We ran PET-OMAD-S (machine-learned potential) on CsCl-type RuSi in Pm-3m (remark: without LO-TO splitting) and found that its top optical phonon is 241 cm⁻¹.

When MoNiGe in Pnma is calculated with MACE-MPA-0 (machine-learned potential), the bulk modulus is 209 GPa.

When Ta3Nb2Mo in Cmmm is calculated with DFT (LDA), the calculated band gap is 0.00 eV.

When NaCdCl3 in Pm-3m is calculated with DFT (LDA), the calculated smallest direct gap is 2.695 eV.

We ran DFT-r2SCAN on V₉Ti₂Re in Cmmm, #65 (+3% biaxial strain in the (010) plane) and found that its density of states within about 0.4 eV of the Fermi level is 1.463 states/eV per atom, its energy relative to the unstrained cell is 14.00 meV/atom and its mean in-plane stress, positive in tension is 4.832 GPa.

When LaNi₄Ga in Cmmm, #65 is calculated with DFT-HSE06, the calculated band gap is 0.00 eV.

When Ta₃W₅ in Cmmm, #65 is calculated with PET-OMat-S (machine-learned potential), the lowest optical phonon at the zone centre (negative if imaginary) is 132.3 cm⁻¹.

We ran DFT-PBEsol on Ni₄Au in R3̄m, #166 (at 2 GPa) and found that its net moment is 0.47 μB per atom.

We ran PET-OMat-S+D3(BJ) (machine-learned potential) on HfSnSSe3 in P3m1 (remark: without LO-TO splitting) and found that its top optical phonon is 320 cm⁻¹.

When AlB₃As₄ in R3m, #160 (at 20 GPa) is calculated with DFT-r2SCAN, the lattice constant a is 3.343 Å, the lattice constant c is 34.16 Å, the density is 5.409 g/cm³, the mean distance to the nearest neighbour is 2.032 Å, the shortest distance from As to its first shell of neighbours is 1.989 Å and the longest distance from As to its first shell of neighbours is 2.246 Å.

When AgZr₂Sn in I4/mmm, #139 is calculated with MACE-MPA-0 (machine-learned potential) (remark: without LO-TO splitting), the top optical phonon is 186 cm⁻¹.

When HfSSe in P3m1, #156 (-4.5% biaxial strain in the (0001) plane, other dimensions held) is calculated with PET-MAD-S 1.6+D3(BJ) (machine-learned potential), the energy relative to the unstrained cell is 49.15 meV/atom and the mean in-plane stress, positive in tension is -8.009 GPa.

We ran Stillinger-Weber (force field) on ZnCd₂HgS₄ in P4̄2m, #111 and found that its bulk modulus is 66 GPa.

When ScPd2Mg2 in P-3m1 (on the lattice of ScPd2In2) is calculated with revTPSS, the calculated band gap is 0.00 eV.

When MgBe₂SeS₂ in Cc, #9 (-1.2% uniaxial strain along [001]) is calculated with r²SCAN+D4, the calculated smallest direct gap is 3.464 eV.

When SrSc₂In₃ in P4/mmm, #123 is calculated with PET-MAD-S 1.6 (machine-learned potential) (remark: without LO-TO splitting), the top optical phonon is 187 cm⁻¹.